gas-phase EI fragmentation pathway NiCl₂ + e⁻ → NiCl + Cl⁺ + 2e⁻
functional: ωB97M-V//ωB97X-D3(BJ)
remark: not checked against measurements; an electronic state is unsure
thermochemical threshold at 0 K: 16.73 eV

the gas-phase ion-pair formation e⁻ + MoCpMe(CO) → MoCp(CO)⁺ + CH3⁻ + e⁻
functional: PBE0-D3(BJ)//ωB97X-D3(BJ)
remark: not checked against measurements; a ground state's spin is unsure
thermochemical threshold at 0 K: 8.87 eV